Simulation summary

compound  case  functional  remark  result
aqueous-phase scission of the tungsten–oxygen bond in WO2(OH)-OWO2OH (a molecular model for WO3) by the F⁻ ion  with 6 extra explicit water molecules and 1 M etchant, route where the new group first attaches to the metal  LC-ωPBE-D3(BJ)/SMD//B3LYP-D4  this method missed its lab check; the change with temperature is unreliable; the metal has fewer neighbors than in many solids, so may react far more easily than its film; the metal may hold too few waters; ωB97M-V's barriers on metals are below measured ones; forms with a further bridge, which can be much lower, were left out  log10 of the Eyring rate per bond in s⁻¹ (80 °C, 1 mol/L of etchant) 6.6
Si–Si bond rupture in aqueous medium with OH⁻ as the etching species (silicon represented by the cluster SiH2(SiH3)–SiH3)  1 additional explicit water molecule(s), etchant 1 mol/L, associative pathway  ωB97M-V/C-PCM//B3LYP-D4  this method missed its lab check; the change with temperature is unreliable; the vibrations don't confirm a saddle; with so few waters the barrier may be far off  log10 of the Eyring rate per bond in s⁻¹ (80 °C, 1 mol/L of etchant) 7.3
the aqueous cleavage of the Ge-O bond of Ge(OH)3-OSiH3 (a cluster model of SiGe's oxide) by F⁻  1 further explicit water, etchant at 1 mol/L, associative path  PBE0-D3(BJ)/SMD//B3LYP-D4  this method missed its lab check; the change with temperature is unreliable; with so few waters the barrier may be far off  log10 of the Eyring rate per bond in s⁻¹ (80 °C, 1 mol/L of etchant) 5.2
the aqueous cleavage of the Si-O bond of Si(OH)3-OSi(CH3)3 (a cluster model of a silylated oxide or low-k film) by HF with H3O⁺  3 further explicit waters, etchant at 1 mol/L, its parts already together, associative path  PBE0-D3(BJ)/SMD//B3LYP-D4  this method missed its lab check; the change with temperature is unreliable  log10 of the Eyring rate per bond in s⁻¹ (80 °C, 1 mol/L of preassociated etchant) 1.2
bond-breaking attack by aqueous HF, with H3O⁺ present, on the Zr–O bond of the Zr-silicate model cluster ZrF3–OSi(OH)3  extra explicit H2O: 3, etchant: 1 mol/L, preassociated, pathway: metal binds incoming ligand first  r2SCAN-D4/SMD//B3LYP-D4  this method missed its lab check; the change with temperature is unreliable; the metal has fewer neighbors than in many solids, so may react far more easily than its film; the metal may hold too few waters; ωB97M-V's barriers on metals are below measured ones; forms with a further bridge, which can be much lower, were left out  log10 of the Eyring rate per bond in s⁻¹ (80 °C, 1 mol/L of preassociated etchant) 7.9
rupture of the Si–N linkage upon H2F3⁻ attack on Si(NHSiH3)2(NH2)–NHSiH3 (a molecular model of silicon nitride) in aqueous media  microsolvated by 3 extra waters, 1 mol/L etchant, associative route  LC-ωPBE-D3(BJ)/SMD//B3LYP-D4  this method missed its lab check; the change with temperature is unreliable; probably overstates the barrier, as another protonated group would leave first; ωB97M-V's Si-N barriers are far below those from measured etch rates  log10 of the Eyring rate per bond in s⁻¹ (80 °C, 1 mol/L of etchant) 6.8
H3O⁺-promoted hydrolysis of the Si–N bond of the Si3N4 model cluster Si(NHSiH3)2F-NHSiH3 in water  microsolvated by 3 extra waters, 1 mol/L etchant, associative route  ωB97M-V/C-PCM//B3LYP-D4  this method missed its lab check; ωB97M-V's Si-N barriers are far below those from measured etch rates  log10 of the Eyring rate per bond in s⁻¹ (25 °C, 1 mol/L of etchant) 5.1
wet-etch step in which HF in water breaks the Si-C bond of the SiC or SiCO model cluster SiF3-C(SiH3)3  microsolvated by 3 extra waters, 1 mol/L etchant, associative route  PBE0-D3(BJ)/SMD//B3LYP-D4  this method missed its lab check; the change with temperature is unreliable  log10 of the Eyring rate per bond in s⁻¹ (80 °C, 1 mol/L of etchant) -8.2
H3PO4-mediated aqueous-phase cleavage of the Si-O bond at SiF2-O in the ring SiF2O(SiH2O)3, standing for SiO2  microsolvated by 3 extra waters, 1 mol/L etchant, associative route  ωB97M-V/C-PCM//B3LYP-D4  this method missed its lab check; the change with temperature is unreliable  log10 of the Eyring rate per bond in s⁻¹ (80 °C, 1 mol/L of etchant) 1.6; log10 of the Eyring rate per bond in s⁻¹ (160 °C, 1 mol/L of etchant) 1.4
GeH2(SiH3)-H + ClO⁻ reaction (Ge-H oxidation in water, cluster model of SiGe)  single-step oxidation in 1 M etchant, 3 extra water molecules treated explicitly  r2SCAN-D4/SMD//B3LYP-D4  this method missed its lab check; the change with temperature is unreliable; B3LYP-D4 and ωB97M-V disagree, so the saddle may be misplaced; only the oxidant's O transfer was searched, and its Cl transfer may be much faster; ωB97M-V's barriers for Ge and SiGe are far above those from measured etch rates  log10 of the Eyring rate per bond in s⁻¹ (80 °C, 1 mol/L of etchant) 0.0
the aqueous cleavage of the Si-O bond of SiF3-OSi(OH)3 (a cluster model of SiO2) by F⁻  no further explicit waters, etchant at 1 mol/L, associative path  LC-ωPBE-D3(BJ)/SMD//B3LYP-D4  this method missed its lab check; the change with temperature is unreliable; rough, as its top isn't a saddle; with so few waters the barrier may be far off  log10 of the Eyring rate per bond in s⁻¹ (80 °C, 1 mol/L of etchant) -8.9
the aqueous cleavage of the Si-O bond of Si(CH3)2(OH)-OSiH3 (a cluster model of a low-k organosilicate) by water (helped by NH3)  3 further explicit waters, etchant at 1 mol/L, associative path  LC-ωPBE-D3(BJ)/SMD//B3LYP-D4  this method missed its lab check; the change with temperature is unreliable  log10 of the Eyring rate per bond in s⁻¹ (80 °C, 1 mol/L of etchant) -1.4
V-O bond breaking by HF(aq) in V2O5 modeled as a VO(OH)2-OVO(OH)2 cluster  with 3 extra explicit water molecules and 1 M etchant, route where the new group first attaches to the metal  r2SCAN-D4/SMD//B3LYP-D4  this method missed its lab check; the change with temperature is unreliable; the metal has fewer neighbors than in many solids, so may react far more easily than its film; the metal may hold too few waters; ωB97M-V's barriers on metals are below measured ones; forms with a further bridge, which can be much lower, were left out  log10 of the Eyring rate per bond in s⁻¹ (80 °C, 1 mol/L of etchant) 4.8
aqueous-phase Si–H hydrolysis of SiH(OH)2-H by H2O  associative pathway in pure water, 3 extra explicit H2O  PBE0-D3(BJ)/SMD//B3LYP-D4  this method missed its lab check; the change with temperature is unreliable  log10 of the Eyring rate per bond in s⁻¹ (80 °C, in pure water) -2.0; log10 of the Eyring rate per bond in s⁻¹ (160 °C, in pure water) -0.8
the aqueous cleavage of the Ti-N bond of TiF3-NHTi(OH)3 (a cluster model of the oxidised surface of a nitride of Ti) by HF with H3O⁺  3 further explicit waters, etchant at 1 mol/L, its parts already together, a path on which the metal first binds the new group  ωB97M-V/C-PCM//B3LYP-D4  this method missed its lab check; the change with temperature is unreliable; the metal has fewer neighbors than in many solids, so may react far more easily than its film; the metal may hold too few waters; ωB97M-V's barriers on metals are below measured ones; forms with a further bridge, which can be much lower, were left out  log10 of the Eyring rate per bond in s⁻¹ (80 °C, 1 mol/L of preassociated etchant) 7.6
aqueous-phase scission of the silicon–oxygen bond in SiF3-OSiH3 (a molecular model for SiO2) by the F⁻ ion  microsolvated by 2 extra waters, 1 mol/L etchant, associative route  ωB97M-V/C-PCM//B3LYP-D4  this method missed its lab check; the change with temperature is unreliable  log10 of the Eyring rate per bond in s⁻¹ (80 °C, 1 mol/L of etchant) 5.2